The reaction O-H* + MoF6 → O-MoF5* + HF at a full inhibitor layer of acetic acid (bound by AcOH + OH* → C2H3O2* + H2O; 5.4 per nm²) on a-Al2O3 (7.2 OH/nm²) (lateral cell area 1.11 nm², under 10 Pa of gas) was studied in transition-state theory on optB88-vdW//r2SCAN+rVV10 (remark: not checked against measurements; from a constrained structure, not a true saddle; its electronic state is in doubt; one patch of a glass that a learned potential made; the constraint may raise the top; the reference layer relaxed to a lower form; the slab has a lower form; the true top may be higher; with estimated vibrations), where its activation energy of the reaction from the adsorbed state, from the local Arrhenius slope at 400 °C equals 2.85 eV, its log k (base 10, k in s⁻¹) for the surface reaction from the adsorbed state at 400 °C equals -8.1 and its base-10 logarithm of the reactive sticking coefficient, 400 °C equals -23.0.
Within RPBE on rescaled PBEsol geometries, H atom adsorption on the (111) surface of platinum (Pt) in Fm-3m (unreconstructed stepped (332) surface, 12.8 Å wide terraces, close-packed B steps with triangular microfacets, H adsorbed in fcc hollows at the terrace center every 8.3 Å parallel to the step, each bound to 3 terrace Pt) (remark: not checked against measurements; a single point with large forces left, so relaxing it would change the energy) is found to have a ΔE vs. lowest-energy terrace site of 0.07 eV.
A Zn atom (bonded to 4 O at 1.92 to 2.17 Å) in amorphous In-Ga-Zn oxide (In:Ga:Zn = 1:2:1) (defect-free, quenched sample 3) was studied in r2SCAN with semicore states (remark: such values missed their lab check; a learned potential made the glass), where its electric quadrupole interaction constant C_Q(⁶⁷Zn) equals 28.5 MHz.
An O atom (bonded to 1 In and 3 Zn; 3.23 Å from the defect) at interstitial H (charge +1; as a hydroxyl; nearest metals Zn at 2.3 Å, Ga at 2.5 Å, Zn at 2.5 Å, In at 2.6 Å and Zn at 2.9 Å) in amorphous mixed oxide of indium, gallium and zinc in the atomic proportions 1:1:4 was studied in LAK on r2SCAN geometries (remark: such values missed their lab check; a learned potential made the glass; includes a lasting rearrangement of the glass), where its C_Q (e²qQ/h) of ¹⁷O equals 1.35 MHz.
Within RPBE//rev-vdW-DF2, CH2CH_ad → CH2_ad + CH_ad on NiSi(010) (Ni/Si-term., b < a < c) (remark: not checked against measurements) is found to have a ΔE_rxn (species adsorbed separately) of -0.27 eV.
A C atom (in C3H8HfN; bonded to 3 H and N) of the adsorbed product of the step O-H* + (O)2Hf(NEtMe)2* → (O)3Hf(NEtMe)* + HNEtMe (earlier: Hf(NEtMe)4 binds at O-H and loses NEtMe as HNEtMe, then the grafted group loses NEtMe as HNEtMe to another O-H) on monoclinic HfO2(-111) hydroxylated to 2.3 bridged and 2.3 terminal OH groups/nm² (0.76 nm⁻² coverage) was studied in HSE06 ΔSCF on r2SCAN+rVV10 geometries (remark: its lab check passed, but had no case like this; the product may have lower forms), where its carbon 1s ionisation energy referred to the adsorbate-free surface's vacuum level after calibration against a single measured line equals 290.83 eV.
Within r2SCAN+rVV10, the band of the Si-H stretch of SiH bonded to three Si (3 modes per cell) at the reacting site after the step N-H* + HfCl4 → N-HfCl3* + HCl on Si(100)-(2×1) surface made up of H–Si–Si–NH2 dimers with all NH2 groups on one side of the row (cell covering 1.2 square nanometres) (remark: not checked against measurements; this method's intensities are noisy on Si and Ge, and weak ones by twofold or more; the product may have lower forms) is found to have an infrared band strength per cell for out-of-plane polarisation of 28 km/mol.
Within r2SCAN+rVV10//rev-vdW-DF2, the reaction cyclo[CCH2CHCHCHCHCHCH]* → CH2CCHCHCHCHCHCH* on Al-terminated θ-CuAl2(001) (remark: the same calculation in rev-vdW-DF2 missed its lab check) is found to have an activation barrier relative to the adsorbed reactant of 0.99 eV.